Simulation summary

F diffusion along the Σ3(112)[1$\bar{1}$0] symmetric tilt GB in bcc Mo was studied in DFT-PBEsol (remark: the same calculation in r2SCAN missed its lab check), where its migration activation energy E$_{m}$ of the F interstitial along [1$\bar{1}$0] equals 0.84 eV and its migration activation energy E$_{m}$ of the F interstitial along [11$\bar{1}$] equals 0.95 eV.
F diffusion in bulk hcp Ru was studied in RPBE (remark: the same calculation in r2SCAN missed its lab check), where its migration energy of the F interstitial equals 0.44 eV.